DFT results

With SCAN, we obtain for Li3VS3Se [R3m] a median energy of optical transitions of 4.996 eV.

With HSE, we obtain for the (11-20) surface of RbTlZn2Sb2 [P-3m1] (4.5 Å film) an EA of 2.80 eV.

Calculations on an isolated sheet of Ti2MoS6 with WC (remark: doubtful: the average over energy may be far from the value at the Fermi level itself, and can even change the other way) yield an electronic density of states near the Fermi level (within about 0.4 eV) of 0.622 states/eV per atom.

With LDA, we obtain for Fe2Co3Si3 [Amm2] (remark: doubtful: the cell and its end members may not have kept one structure) a ΔE_mix vs. Cmmm Fe5Si3 and Cmmm Co5Si3 of 31.68 meV per atom.

Calculations on a substitutional Sn impurity at the In site (SnIn) (site 1 of 5) in In5Ga2P5As2 [Cm] (1-in-15 replacement) with r²SCAN yield an a of 7.166 Å, a lattice constant b of 4.142 Å, a c lattice constant of 23.78 Å, a mean dopant-site bond length (CN = 4) of 2.585 Å and an atomic volume change ΔΩ/Ω_0 of 0.749 %.

With HSEsol, we obtain for a hexagonal Na3P(10-10) slab (slab thickness = 4.3 Å) a calculated VBM–CBM gap of 0.49 eV.

Calculations on PtPdGe [P4/nmm] with PET-OMat-S (machine-learned potential) yield an atomic volume of 15.9 Å3/atom.

With LDA, we obtain for neutral Te on the Se site (TeSe) (site 1 of 3) in CdZn6Se3Te4 [R3m] (42-atom supercell, elemental reference states) (remark: doubtful: it includes the strain energy of another functional's geometry) an energy of formation of 0.41 eV.

With HISS, we obtain for a neutral Ge interstitial in Ge7Si3C4 [Cm] (42-atom cell) an electronic density of states near the Fermi level (within about 0.4 eV) of 0.113 states/eV per atom.

With LDA, we obtain for the (100) surface of AuAl [Pnma] (12.4 Å film) (remark: doubtful) an electronic density of states near the Fermi level (within about 0.2 eV) of 0.359 states/eV per atom.

Calculations on YURh4B4C2 [Cmmm] with HSE12 yield an electronic density of states near the Fermi level (within about 0.4 eV) of 0.161 states/eV per atom, an electron spin polarization in an energy window around E_F of 8.44 % and a largest single-site spin moment (m_max) of 1.832 Bohr magnetons.

Calculations on a GdCr2Si2(100) slab [I4/mmm] (slab thickness = 5.7 Å) with PBEsol+DMFT yield a largest screened d-shell local moment in the paramagnetic phase of 3.152 Bohr magnetons and a largest instantaneous d-shell magnetic moment of 3.489 Bohr magnetons.

Calculations on the (100) surface of YGe [Pnma] (15.8 Å film) with HSE (remark: doubtful: it includes the strain energy of another functional's geometry) yield a specific surface energy of 1.63 J/m^2.

With HSE, we obtain for a MgHgZnS3(010) slab [Imm2] (slab thickness = 4.0 Å) a calculated VBM–CBM gap of 2.98 eV.

Calculations on a WFe2Ni(100) slab [I-4m2] (slab thickness = 3.6 Å) with optB86b-vdW (remark: doubtful: it includes the strain energy of another functional's geometry) yield a specific surface energy of 3.31 J/m^2.

With LDA, we obtain for a CaZrNi2Sb2(11-20) slab [R3m] (slab thickness = 8.7 Å) an E_vac − E_VBM of 4.00 eV.